Calculated properties

When H interstitial near the amorphous Al2O3/amorphous InGaZn4O7 interface (depth of 2.2 Å in amorphous InGaZn4O7 from interface 1, 1 O neighbor(s) in charge state +1, 2 Ga neighbor(s) in charge state -1) is calculated with HSE06 (remark: one site in one model; one charge is only metastable; this method missed its lab check; includes rebonding), the vertical charge transition level above the VBM of amorphous InGaZn4O7 (charge 0 → +1) is 0.35 eV, the E_rel (q: 0 → +1, after the vertical transition) is 5.20 eV and the mass-weighted displacement ΔQ between charge states +1 and 0 is 5.7 amu^½ Å.